First-principles data

With LAK on r²SCAN geometries, we obtain for an In atom (bonded to 6 O; 3.74 Å from the defect) at interstitial H (charge -1; as H on metal; nearest metals Ga at 1.6 Å, Zn at 1.8 Å, Ga at 3.0 Å, Zn at 3.2 Å and Ga at 3.3 Å) in InGaZnO4 (amorphous, low density, 5.24 g/cm³) (remark: such values missed their lab check, which had only other elements; a learned potential made the glass; usually not the lowest form at this charge) a C_Q (e²qQ/h) of ¹¹⁵In of 123 MHz.